DFT results

Crystal  Symmetry  System  Method  Remark  Result
FeCo₂ (112̄0) surface  P6̄m2, no. 187  7.3 Å film  DFT (PBEsol)  -  average distance from each atom to its closest neighbor 2.361 Å; shortest nearest-neighbor distance 2.317 Å
Ir3Ge7-type Mo₃Sb₇  -  substitutional Cd impurity at the Sb site (7-fold site), 3.57% Cd  DFT (PBEsol)  doubtful: the average over energy may be far from the value at the Fermi level itself, and can even change the other way  electronic DOS in a window of about ±0.4 eV centered on the Fermi energy 0.638 states/eV per atom
W₃Ge₂Si₄  C2/m, no. 12  -  r2SCAN meta-GGA  -  E_f -0.14 eV atom⁻¹
L12 ScIn₃ (111) surface  -  7.7 Å film  DFT-LDA  doubtful  electronic DOS in a window of about ±0.2 eV centered on the Fermi energy 0.691 states/eV per atom
lacunar spinel V₄GaS₈ (001) surface  F4̄3m, no. 216  9.8 Å film  DFT (PBEsol)  -  magnetic moment 0.38 μB per atom
ordered Cd₀.₅Hg₀.₅Te  Cm, no. 8  neutral missing Te atom (site 6 of 6), 36-atom cell  r2SCAN meta-GGA  -  calculated widest band gap in the vicinity of the Fermi level 0.716 eV; calculated E_gap (HOMO-LUMO) 0.716 eV
beta-Ge₃N₄ (0001) surface  -  4.6 Å film  PET-MAD-S 1.6 (machine-learned potential)  -  surface energy σ 2.32 J/m2
TiNbCN  P4/mmm, no. 123  -  DFT (PBEsol)  -  electronic DOS in a window of about ±0.4 eV centered on the Fermi energy 0.383 states/eV per atom
MgP₂O₆  C2/m, no. 12  -  PBEsol+U  -  electron band mass 0.46 m0
Nb₂SeS₃Br₄  Cm, no. 8  two-dimensional (2D) nanosheet, 3 layers  PBE+D3(BJ)  -  electron band mass 1.10 m0
In₂Ga₂PSb₃  R3m, no. 160  -  PET-OMat-S (machine-learned potential)  -  bulk modulus 44 GPa
CaSi₂  P4₃32, no. 212  neutral Ca on the Si site, 24-atom cell, Si-rich  DFT (PBE)  doubtful  E_f 2.19 eV
ordered Ge₀.₅Si₀.₅O₂  P2₁, no. 4  neutral missing Ge atom, 24-atom cell  HSE06@PBE  -  calculated E_gap (HOMO-LUMO) 2.461 eV; net magnetic moment of the simulation cell (spin only) 4 μB; largest atomic spin magnetic moment 0.581 μB
In₃AlGa₂Se₆  -  two-dimensional (2D) nanosheet  DFT (PBEsol)  doubtful: the cell and its end members may not have kept one structure  enthalpy of mixing from the two-dimensional end members InGaSe₂ and InAlSe₂ of the same structure type -1.853 meV per atom
ordered Si₀.₇₅Ge₀.₂₅O₂  C2, no. 5  -  HSE06@PBE  -  calculated widest band gap in the vicinity of the Fermi level 6.831 eV; calculated E_gap (HOMO-LUMO) 6.831 eV
Sb₃GaSeS₃Te₂  Cm, no. 8  two-dimensional (2D) nanosheet, 1 layer  r2SCAN+D3(BJ)  -  average distance from each atom to its closest neighbor 2.619 Å; thickness between the outermost atoms 6.555 Å; unit-cell parameter a 3.922 Å; length of lattice vector b 7.248 Å
RuPdSi₄  R3̄m, no. 166  neutral missing Si atom (4-fold site), 24-atom cell  r2SCAN meta-GGA  doubtful  electronic DOS in a window of about ±0.4 eV centered on the Fermi energy 0.321 states/eV per atom
RbMo₃Te₃ (0001) surface  P6₃/m, no. 176  4.6 Å film  DFT (PBEsol)  -  surface energy σ 0.85 J/m2
TiAuCu₂ (110) surface  P4/mmm, no. 123  8.9 Å film  DFT (PBEsol)  -  surface energy σ 1.49 J/m2
InAlO₃  R32, no. 155  neutral O self-interstitial, 40-atom cell, from the pure elements  DFT (PBEsol)  -  E_f 1.67 eV
MnCo3  Pmmm  (110) surface, 8.1 Å film  DFT (PBE)  -  spin polarization near the Fermi level -29.83 %; largest atomic spin magnetic moment 3.626 μB
Fe2TeSO8F2  C2  neutral O interstitial, 28-atom cell  HSE06 hybrid DFT  -  calculated widest band gap in the vicinity of the Fermi level 3.400 eV; calculated E_gap (HOMO-LUMO) 3.400 eV; net magnetic moment of the simulation cell (spin only) 0.000 μB; largest atomic spin magnetic moment 4.057 μB
PbBrI  P3m1  sheet, 2 layers  HSE06@PBE  -  calculated smallest valence-to-conduction band gap at the same k-point 3.313 eV
ordered Ge₀.₂₅Si₀.₇₅ (112̄0) surface  R3m, no. 160  3.9 Å film, hydrogen-capped  PET-OMat-S (machine-learned potential)  -  surface formation energy with respect to the bulk and H₂ molecules 0.109 J/m2